compound, symmetry, system, functional, remark, result
SiO2 on (11-20)-oriented SiC (4H polytype), -, O atom (bonded to 3 Si at 1.71 to 1.87 Å; 2.3 Å from the defect's centre; 0.5 Å into the 4H-SiC from the interface) at a Si vacancy (charge +1; spin moment 1 μB; 2.2 Å into the 4H-SiC from the interface) in a stack, PBEsol ΔSCF on HSE06 geometries, atoms' shifts narrowly missed their lab check; one small model of the interface; includes a wider rearrangement of the stack; atoms move off their sites, initial-state part of the O 1s shift (relative to the same atom without the defect) 2.25 eV; final-state (screening) part of the O 1s shift (relative to the same atom without the defect) -0.39 eV
wurtzite GaN co-doped with Zn (16.7% of cation sites) and Ti (16.7% of cation sites), -, "(0001) layer, +2% biaxial strain, one quasi-random Ga32Zn8Ti8N48 structure, lowest polarization-inversion path found with no constraint on the path, 48 formula units", r2SCAN, not checked against measurements, switching barrier 84.5 meV per formula unit
CuAu-I ordered In0.5Ga0.5As, P-4m2, "hydrogen–silicon complex (H_i–Si_In), In and Ga in alternate (001) planes (the real alloy is mostly random), charge 0, Cs symmetry, local vibrational mode: the 5th highest of 5", r2SCAN, -, isotope shift of the harmonic wavenumber (³⁰Si in place of ²⁸Si at the defect's Si) -10.4 cm-1
elementary step H2O* → OH* + H* on the Ru(10-15) surface precovered by 1.2 chd nm⁻², -, "1.69 nm² cell, chd: 1,3-cyclohexadiene", r2SCAN+rVV10//rev-vdW-DF2, the same calculation in rev-vdW-DF2 missed its lab check on clean surfaces' barriers, activation barrier from the adsorbed reactant 0.65 eV; reverse activation barrier from the separately adsorbed products 1.58 eV
the reaction SiHCl3* → SiHCl2* + Cl* on Si-terminated ZrSi2(021) (axes c < a < b), -, -, harmonic transition-state theory on RPBE//rev-vdW-DF2, the saddle is mainly another motion than the bond's breaking, "log10 of the backward rate constant in s⁻¹ (300 °C, per site at unit coverages) -2.5; log10 of the reaction probability per collision from the gas (300 °C) -11.5"
clean Si(001)-(2×1) apart from the reaction site, -, "reaction I* + H* → HI(g) (recombinative desorption) at facing atoms of two dimer rows (Si-I and Si-H), lateral cell area of 2.36 nm²", RPBE//r2SCAN+rVV10, "r2SCAN+rVV10 missed its lab check on barriers; a spin crossing wasn't calculated; a state with two lone dangling bonds may have a lower, spin-polarized form; no saddle was found", activation barrier 1.98 eV
hexagonal 4H-SiC(0001) with one OH per top-layer Si, -, "ordered monolayer of the silanetriol C11H26O4Si (O-H* + R-Si(OH)3 → O-Si(OH)2R* + H2O, R = 11-hydroxyundecyl)", rev-vdW-DF2, this kind of calculation missed its lab check; on the hexagonally stacked one of this polytype's two terraces; the silanes aren't cross-linked, "packing density with the lowest energy per molecule (out of 3.49, 4.07 and 4.88) 4.07 molecules/nm²"
amorphous gallium zinc oxide with an atomic Ga:Zn ratio of 1:1, -, "O atom (bonded to 2 Ga and 1 Zn; 3.34 Å from the defect) at interstitial H (charge -1; as a hydroxyl; nearest metals Zn at 2.2 Å, Zn at 2.5 Å, Ga at 2.7 Å, Ga at 2.8 Å and Ga at 3.0 Å)", LAK on r2SCAN geometries, "such values missed their lab check; a learned potential made the glass; metals trap two of the electrons; the sign means little, as η is near 1", quadrupole coupling C_Q of ¹⁷O -3.70 MHz
"amorphous multicomponent oxide with In, Ga and Zn cations in a mole ratio of 1:1:2", -, "O atom (neighbours Ga at 1.86 Å (which has 4 O), Zn at 2.06 Å (4 O), In at 2.12 Å (6 O), In at 2.23 Å (6 O)), melt-quench model no. 5, without defects, 1 eV smearing, energy calibration from the experimental ZnO peak position", r2SCAN with half a core hole, such values missed their lab check; a learned potential made the glass, onset of the O K-edge absorption (where the cross-section reaches 0.25 Mb) 532.55 eV; centroid of the O K-edge absorption (over 528 to 548 eV) 538.85 eV; peak energy of the O K-edge absorption (1st of 2 peaks) 535.0 eV; peak energy of the O K-edge absorption (2nd of 2 peaks) 537.9 eV
OH-terminated α-cristobalite SiO2(101) with 4.9 OH nm⁻² as single silanols, -, "reaction O-SiCl3* + H2 → O-SiHCl2* + HCl (co-reactant's ligand exchange; following O-H* + SiCl4 → O-SiCl3* + HCl; the grafted Si is bonded to one O of the surface), lateral cell size 1.63 nm²", r2SCAN+rVV10, charges from the smooth valence density, Bader charge of the reacting Si atom at the transition state 2.97 e; Bader charge of the reacting Cl atom at the transition state -0.64 e
[Zn(C3H4N2)2(OH)(H2O)]+ in water, -, "distorted tetrahedral, singlet, ligand bound by 2 ring N, protonated at ring N ×2; ligand, in any protonation state: imidazole", ωB97M-V/SMD//B3LYP-D4 with no outer waters, -, HOMO energy -9.370 eV; LUMO energy (may be a diffuse state) 0.575 eV; continuum solvation energy -278.2 kJ/mol; dipole moment (about the center of mass) 8.67 D
H-covered AlN(0001), -, "reaction B(C2H5)3(g) + H* → B(C2H5)2* + C2H6(g) (exchange with a surface group; the molecule's C atom bonds to the surface group's H atom, and the rest of the molecule stays on the surface) at a surface Al atom, H on three top atoms in four, 1.00 nm² cell", transition-state theory on r2SCAN+rVV10, not checked against measurements, "log10 of the rate constant of crossing the barrier in s⁻¹ (from the adsorbed state, 1100 °C) 7.7; log10 of the rate constant of crossing the barrier in s⁻¹ (from the adsorbed state, 1350 °C) 8.5; log10 of the rate constant of crossing the barrier in s⁻¹ (from the adsorbed state, 1600 °C) 9.0"
clean Mo(110), -, "surface Mo atom (bonded to 10 Mo, and to Ta of the adsorbate; level with the adsorbate-free surface's top heavy atom) beside intact adsorbed Ta(NtBu)(NEt2)3, adsorbed at a surface density of 0.65 × 10¹⁴ per cm²", r2SCAN on r2SCAN+rVV10 geometries, -, "Bader charge of Mo (ground state) -0.13 e; Bader charge of Mo (with the core hole, counting its charge) -0.59 e"
rutile TiO2 codoped with 1 Sc_Ti and 1 Sb_Ti per 16 f.u., -, "most favourable arrangement found, vanishing stress tensor, Fmm2", r2SCAN+rVV10, not checked against measurements; its symmetry isn't settled, effective coordination number of Sb 6; largest displacement of Sb from its ideal site 0.00 Å; mean bond length of Sc 2.065 Å; shortest bond of Sc 2.063 Å; effective coordination number of Sc 6; largest displacement of Sc from its ideal site 0.00 Å
amorphous Ga-Zn oxide (Ga:Zn = 1:5), -, "O atom (bonded to 1 Ga and 3 Zn; 2.86 Å from the defect) at an O vacancy holding two H (charge +2; as one H on metal and a hydroxyl; the missing O was bonded to 1 Ga and 3 Zn; nearest metals Ga at 1.7 Å, Zn at 2.1 Å, Zn at 2.1 Å, Zn at 2.3 Å and Zn at 3.4 Å)", LAK on r2SCAN geometries, such values missed their lab check; a learned potential made the glass, quadrupole coupling C_Q of ¹⁷O 2.89 MHz
amorphous Hf2Si2O5N2, -, "reaction Hf-O + NH3 → Hf-NH2 + H-O of one molecule with one Hf-O bond, at one 2.24 Å bond picked for a low transition state, with the attacked Hf bonded to 6 O, and the leaving O to 1 Si and 2 Hf at angles of 98° and 142° to the bond", transition-state theory on r2SCAN+rVV10, "not checked against measurements; a learned potential made the glass; other bonds change too; may be several orders of magnitude too high; the search is unsure in glasses with a metal; includes the molecule's move from another atom, where it may react more easily; no tunnelling or back reaction", "log10 of the rate constant in s⁻¹ (once the molecule is beside the bond, 25 °C) 9.6"